crystal & case & theory & remark & result \\
\hline
S at the Rh(111)‖3C-SiC(111) coincidence interface, SiC being Si-terminated & one solute atom per 0.75 nm², matched at 4:3 surface cells, rotated by 30°, SiC strained by 0.7% and 0.7% & GGA-PBEsol & not checked against measurements; an idealized interface, with no sites tried inside the SiC & segregation energy from a substitutional site in bulk Rh (negative if bound) (most stable site) -0.62 eV \\
S solute at the fcc Rh Σ5 (001) twist grain boundary & one solute atom per 0.72 nm² & RPBE & the same calculation in r2SCAN missed its lab check & segregation energy from a substitutional site in bulk Rh (negative if bound) (most stable site) -1.22 eV \\
Ni at the Rh(111)/β-Si₃N₄(0001) coincidence interface & substituting for Rh 1.2 Å from the interface plane, one solute atom per 1.56 nm², matched at 25:3 surface cells, rotated by 30°, Si3N4 strained by 2% and 2% & r²SCAN & not checked against measurements; an idealized interface, with no sites tried inside the Si3N4 & segregation energy from a substitutional site in bulk Rh (negative if bound) -0.15 eV \\
magnesium at the coincidence-lattice interface of rhodium (111) with the oxygen-terminated (0001) face of α-quartz SiO₂ & one solute atom per 0.81 nm², matched at 13:4 surface cells, rotated by 13.9°, SiO2 strained by -1.5% and -1.5% & GGA-PBEsol & not checked against measurements; an idealized interface, with no sites tried inside the SiO2; a lower, rearranged form isn't counted & segregation energy from a substitutional site in bulk Rh (negative if bound) (most stable site) -2.21 eV \\
Si at the coincidence interface of Rh(111) with bcc Ta(110) & one solute atom per 0.75 nm², matched at 6:5 surface cells, rotated by 19.5°, Ta strained by -0.4% and -2.4% & GGA-PBEsol & not checked against measurements; an idealized interface, with no sites tried inside the Ta & segregation energy from a substitutional site in bulk Rh (negative if bound) (most stable site) -0.10 eV \\
S at the coincidence interface of Rh(111) with Ti-terminated TiN(111) & one solute atom per 1.00 nm², matched at 16:13 surface cells, rotated by 13.9°, TiN strained by -0.4% and -0.4% & GGA-PBEsol & not checked against measurements; an idealized interface, with no sites tried inside the TiN & segregation energy from a substitutional site in bulk Rh (negative if bound) (most stable site) -0.85 eV \\
S segregant at the Al-terminated Rh(111)/α-Al₂O₃(0001) coincidence interface & one solute atom per 0.75 nm², matched at 3:1 surface cells, rotated by 30°, Al2O3 strained by -2.2% and -2.2% & GGA-PBEsol & not checked against measurements; an idealized interface, with no sites tried inside the Al2O3; the cell's two interfaces act on each other across the thin layer & segregation energy from a substitutional site in bulk Rh (negative if bound) (most stable site) -1.26 eV \\
S at the coincidence interface of Rh(111) with N-terminated wurtzite AlN(000-1) & substituting on the most open Rh site, one solute atom per 0.75 nm², matched at 4:3 surface cells, rotated by 30°, AlN strained by -0.1% and -0.1% & r²SCAN & not checked against measurements; an idealized interface, with no sites tried inside the AlN & segregation energy from a substitutional site in bulk Rh (negative if bound) -1.76 eV \\
solute Mn at the coherent Rh(111)/Ru(0001) heterointerface & one solute atom per 0.75 nm², matched at 1:1 surface cells, rotated by 0°, Ru strained by -0.6% and -0.6% & RPBE & not checked against measurements; an idealized interface, with no sites tried inside the Ru & segregation energy from a substitutional site in bulk Rh (negative if bound) (most stable site) 0.02 eV \\
P at the Rh(111)/TaN(0001) coincidence interface with N-terminated WC-type TaN & one solute atom per 1.00 nm², matched at 16:13 surface cells, rotated by 13.9°, TaN strained by 1.5% and 1.5% & GGA-PBEsol & not checked against measurements; an idealized interface, with no sites tried inside the TaN & segregation energy from a substitutional site in bulk Rh (negative if bound) (most stable site) -0.61 eV \\